We ran DFT (r2SCAN) on boron-doped wurtzite Al0.67Sc0.33N (16.7% of cation sites) ((0001) film, in-plane biaxial strain -1%, a single quasi-random Al24Sc16B8N48 configuration, best (lowest) unconstrained path found for reversing P in 48 f.u.) (remark: not checked against measurements) and found that its switching barrier is 48.2 meV per formula unit.

When Gd,Ti-codoped polar orthorhombic (Pca2_1) ZrO2 with Gd on 12.5% and Ti on 6.25% of the cation sites and compensating vacancies on 3.12% of the O sites (stress-free, single Zr26Gd4Ti2O62 special quasirandom structure, collective polarization reversal through the Pbcm intermediate with oxygen crossing the cation planes) is calculated with DFT-PBEsol (remark: not checked against measurements; the polar phase is strongly distorted), the switching barrier is 129.3 meV per formula unit, the energy of the reversed state relative to the start, with the dopants left in place is 40.2 meV per formula unit and the spontaneous polarization (half the charge switched along c) is 69.7 μC/cm².

We ran HSE06 on r2SCAN+rVV10 geometries on Hf-doped wurtzite Al0.75Sc0.25N with Hf on 12.5% of cation sites and charge-compensating vacancies on 4.17% of cation sites (σ = 0, Al28Sc12Hf6N48 SQS (one configuration), homogeneous P reversal, wurtzite → h-BN-like → inverted wurtzite) (remark: not checked against measurements) and found that its switching barrier is 68.6 meV per formula unit.

We ran DFT-PBEsol on wurtzite-structure GaN containing 25 at.% magnesium and 25 at.% zirconium relative to total cations (zero external stress, single Ga24Mg12Zr12N48 SQS cell, lowest-lying free (unconstrained) switching path found, 48-f.u. cell) (remark: not checked against measurements) and found that its switching barrier is 64.3 meV per formula unit.

When gadolinium-doped wurtzite AlN (33.3% of cation sites) ((0001) film, in-plane biaxial strain -3%, a single quasi-random Al32Gd16N48 configuration, best (lowest) unconstrained path found for reversing P in 48 f.u.) is calculated with DFT (LDA) (remark: not checked against measurements; the path passes a structure below both polar states), the switching barrier is 22.3 meV per formula unit.

We ran DFT (r2SCAN) on polar orthorhombic (Pca21) HfO2 with La on 12.5% of the cation sites, Ti on 6.25% of the cation sites and compensating vacancies on 3.12% of the O sites (stress-free, one quasi-random Hf26La4Ti2O62 cell, uniform polarization reversal with oxygen crossing the cation planes, through Pbcm) (remark: not checked against measurements; the polar phase is strongly distorted; includes an atom's hop to another site) and found that its switching barrier is 240.6 meV per formula unit, its energy of the reversed state relative to the start, with the dopants left in place is 90.8 meV per formula unit and its spontaneous polarization (half the charge switched along c) is 83.0 μC/cm².

When gadolinium-doped Hf0.5Zr0.5O2 in the polar Pca2_1 phase, Gd on 6.25% of cation sites with compensating V_O on 1.56% of O sites ((001) film, in-plane biaxial strain -2%, a single quasi-random Hf15Zr15Gd2O63 configuration, best (lowest) unconstrained path found for reversing P in 32 f.u.) is calculated with DFT (r2SCAN) (remark: not checked against measurements; the path passes a structure below both polar states), the switching barrier is 28.3 meV per formula unit.

We ran DFT-PBEsol on indium-doped wurtzite AlN (33.3% of cation sites) ((0001) epitaxial film, biaxial strain of -1%, alloy modelled by one Al32In16N48 SQS, spatially uniform P reversal passing through hexagonal BN-like layers) (remark: not checked against measurements) and found that its switching barrier is 561.0 meV per formula unit, its energy of the reversed state relative to the start, with the dopants left in place is -0.2 meV per formula unit and its spontaneous polarization (half the charge switched along c) is 130.1 μC/cm².

We ran r2SCAN+rVV10 on samarium-doped HfO2 in the polar Pca2_1 phase, Sm on 6.25% of cation sites with compensating V_O on 1.56% of O sites (stress-free, single Hf30Sm2O63 special quasirandom structure, collective polarization reversal through the Pbcm intermediate with oxygen crossing the cation planes) (remark: not checked against measurements) and found that its switching barrier is 157.4 meV per formula unit, its energy of the reversed state relative to the start, with the dopants left in place is 4.4 meV per formula unit and its spontaneous polarization (half the charge switched along c) is 66.8 μC/cm².

When polar orthorhombic HfO2 (space group Pca2₁) (coherent (nucleation-free) switching with polar-spacer role reversal, (001) film, +3% biaxial strain) is calculated with HSE06 on r2SCAN+rVV10 geometries (remark: not checked against measurements; may be too low, as this method's own top may lie elsewhere), the switching barrier is 24.3 meV per formula unit.

We ran r2SCAN+rVV10 on cadmium-doped Hf0.5Zr0.5O2 in the polar Pca2_1 phase, Cd on 6.25% of cation sites with compensating V_O on 3.12% of O sites (zero external stress, single Hf15Zr15Cd2O62 SQS cell, lowest-lying free (unconstrained) switching path found, 32-f.u. cell) (remark: not checked against measurements) and found that its switching barrier is 29.5 meV per formula unit.

When wurtzite Al0.75Sc0.25N with Ga on 16.7% of the cation sites ((0001) film at +1% biaxial strain, one quasi-random Al28Sc12Ga8N48 cell, uniform polarization reversal through the layered hexagonal structure) is calculated with DFT (LDA) (remark: not checked against measurements), the switching barrier is 228.9 meV per formula unit and the energy of the reversed state relative to the start, with the dopants left in place is 4.2 meV per formula unit.

When indium-doped wurtzite Ga0.75Sc0.25N (4.17% of cation sites) (zero external stress, single Ga34Sc12In2N48 SQS cell, lowest-lying free (unconstrained) switching path found, 48-f.u. cell) is calculated with DFT (LDA) (remark: not checked against measurements), the switching barrier is 91.0 meV per formula unit.

We ran r2SCAN+rVV10 on polar orthorhombic (Pca21) Hf0.5Zr0.5O2 with Te on 3.12% of the cation sites (stress-free, one quasi-random Zr16Hf15TeO64 cell, uniform polarization reversal through the tetragonal structure) (remark: not checked against measurements) and found that its switching barrier is 70.0 meV per formula unit, its energy of the reversed state relative to the start, with the dopants left in place is 0.5 meV per formula unit and its spontaneous polarization (half the charge switched along c) is 51.9 μC/cm².

We ran DFT-PBEsol on Gd/Ta co-substituted Pca2₁ HfO2 (Gd on 6.25% of cation sites, Ta on 6.25% of cation sites) (no applied stress, one quasirandom Hf28Gd2Ta2O64 supercell, single-domain homogeneous reversal by way of the T phase (P4_2/nmc)) (remark: not checked against measurements) and found that its switching barrier is 62.4 meV per formula unit, its energy of the reversed state relative to the start, with the dopants left in place is -3.9 meV per formula unit and its spontaneous polarization (half the charge switched along c) is 53.7 μC/cm².

When Si-doped wurtzite Al0.75Sc0.25N with Si on 6.25% of cation sites and charge-compensating vacancies on 2.08% of cation sites (zero external stress, single Al32Sc12Si3N48 SQS cell, lowest-lying free (unconstrained) switching path found, 48-f.u. cell) is calculated with r2SCAN+rVV10 (remark: not checked against measurements), the switching barrier is 67.9 meV per formula unit.